single Al atom on unsupported monolayer hexagonal BN with one B vacancy at 6% equibiaxial tensile strain, adsorbed state, 71-atom supercell of the sheet; HSE06+rVV10 on r2SCAN+rVV10 geometries; highest filled level relative to the vacuum (on the atom's side): -6.72 eV; lowest empty level relative to the vacuum (on the atom's side): -1.22 eV
gaseous SeOF2, name: difluorooxoselenium; ωB97M-V//ωB97X-D3(BJ) (remark: not checked against measurements); vertical ionization energy: 12.23 eV; adiabatic ionization energy: 11.79 eV; vertical electron affinity: 0.01 eV; anion vertical detachment energy: 3.77 eV
InGaZnO4 in a low-density amorphous state at 5.53 g/cm³, O atom (neighbours Zn at 1.91 Å (which has 3 O), Ga at 1.93 Å (4 O), Zn at 2.12 Å (4 O), In at 2.26 Å (5 O); 2.48 Å from the defect) at an O vacancy (charge +2; the missing O was bonded to 2 In and 1 Zn; nearest metals In at 2.2 Å, In at 2.4 Å, Zn at 2.6 Å, Zn at 3.7 Å and Zn at 3.7 Å); r2SCAN (remark: such values missed their lab check; a learned potential made the glass); quadrupole coupling C_Q of ¹⁷O: 2.69 MHz; field-gradient asymmetry η: 0.75
isolated slab with 8 metal-atom layers built from bulk ferroelectric Pca21 HfO2 in the (101) orientation, polar axis: c, biaxial strain: -1.5%, adsorbates per 35 Å² cell: 1 OH⁻ (positive face) + 1 H⁺ (negative face); HSE06 on r2SCAN+rVV10 geometries (remark: not checked against measurements); surface energy (mean of both faces, relative to the equally strained crystal and free H2O at 0 K): 1.20 J/m2; energy relative to the bulk monoclinic (P21/c) phase without strain and free H2O at 0 K: 424.4 meV per cation; energy of the equally strained crystal that it was cut from relative to the bulk monoclinic (P21/c) phase without strain: 95.0 meV per cation
an O vacancy near the interface of monoclinic HfO2(001) on amorphous SiO2, 0.6 Å into the amorphous SiO2 from interface 1, at a site bonded to 1 Hf + 1 Si; HSE06 (remark: one site in one model; a metastable level; this method missed its lab check; includes rebonding); vertical level above valence band of monoclinic HfO2 (charge 0 to +1): 1.51 eV; relaxation energy after the vertical transition (charge 0 to +1): 1.88 eV; mass-weighted displacement ΔQ between the charge states (+1/0): 12.8 amu^½ Å
isolated neutral Ti–Ta atom pair, lowest state found, referenced to the free atoms; scalar-relativistic CCSD(T) (remark: not checked against measurements; lacks spin-orbit coupling, which matters here; less sure, as one determinant describes the pair poorly); interaction energy (1.6 Å apart): 3.127 eV; interaction energy (1.8 Å apart): -0.787 eV; interaction energy (2 Å apart): -1.738 eV
diamond (C), substitutional germanium dopant (GeC); r2SCAN; distance from the Ge atom to its nearest neighbour, C (charge 0): 1.77 Å; displacement of the Ge atom from the lattice site (charge 0): 0.00 Å
the aqueous conversion of [Zr(C2O4)(OH)2(H2O)3] (pentagonal bipyramidal, singlet, ligand bound by 2 carboxyl O) to [Zr(C2O4)(OH)2(H2O)2] (octahedral, singlet, ligand bound by 2 carboxyl O), balanced by liquid water; ligand, in any protonation state: oxalate; ωB97M-V/SMD//B3LYP-D4 with no outer waters (remark: not checked against measurements); standard Gibbs energy change at 25 °C: 1.9 kJ/mol
bcc Mo(211) with one adsorbed Mo atom per cell, surface cell area 146 Å²; r2SCAN; mean Mo-Mo bond length between added atoms and the substrate: 2.77 Å
vacancy-compensated Al-doped Pca2₁ HfO2, Al on 6.25% of cation sites and vacancies on 1.56% of O sites, zero external stress, one Hf30Al2O63 SQS supercell, one domain, index 1 for the long axis and 3 for the polar axis, pointing along P relative to fluorite; PBEsol (remark: not checked against measurements); elastic constant C44: 70 GPa; elastic constant C55: 58 GPa; elastic constant C66: 102 GPa
gaseous VMe4, name: tetramethylvanadium; ωB97M-V//ωB97X-D3(BJ); V 3d share of the extra electron's orbital in the relaxed anion: 94 %; H 1s share of the extra electron's orbital in the relaxed anion: 4 %; root-mean-square radius of the extra electron's orbital in the relaxed anion: 1.0 Å
breaking of the Nb-O bond in a cluster model of Nb2O5, NbO(OH)2-ONbO(OH)2, on reaction with HCl in the aqueous phase, 3 additional explicit water molecules, 1 M preassociated etchant, incoming ligand binds to the metal first; ωB97M-V/C-PCM//B3LYP-D4 (remark: this method missed its lab check; the metal has fewer neighbors than in many solids, so may react far more easily than its film; the metal may hold too few waters; ωB97M-V's barriers on metals are below measured ones; forms with a further bridge, which can be much lower, were left out); Gibbs energy barrier at 25 °C (largest rise from the reactants or any minimum reached first): 79.7 kJ/mol; log10 of the Eyring rate per bond in s⁻¹ (25 °C, 1 mol/L of preassociated etchant): -1.2